First-principles data

Q: What does PBEsol give for PtSe (space group R3m) (+3% (0001) biaxial strain, out-of-plane dimension fixed) (remark: without LO-TO splitting)?
A: The top optical phonon is 207 cm-1.

Task: estimate the r²SCAN+SOC result for Pb₄S₂SeTe (space group P4mm) (+4.5% uniaxial strain parallel to [100]).
Answer: energy relative to the unstrained cell 8.913 meV/atom and uniaxial stress, positive in tension 2.101 GPa